Calculated properties

compound, case, theory, remark, ω_harm [cm⁻¹]
α-cristobalite SiO2(101) with 4.9 single silanols per nm², "band of the Hf-Cl stretch of Cl bonded to Hf (one mode per cell) at the reacting site after the step Hf-O-H* + HfCl4 → Hf-O-HfCl3* + HCl (earlier: HfCl4 binds at O-H and loses Cl as HCl, then H2O replaces the grafted group's Cl with OH, releasing HCl (three times)), 1.6 nm² cell", rev-vdW-DF2, "such values missed their lab check in r2SCAN+rVV10; the product may have lower forms; less sure, as it couples to atoms that were held", 321
Si(001)-(2×1) slab with the remaining surface sites passivated by hydrogen, "band of the umbrella of SiH3 bonded to Ge (one mode per cell) at the reacting site after the step SiH3CH3(g) → SiH3* + CH3* (at neighbouring atoms of two dimers in one row (bare Ge and bare Ge)), computational cell 2.4 nm² in area", rev-vdW-DF2, the product may have lower forms, 827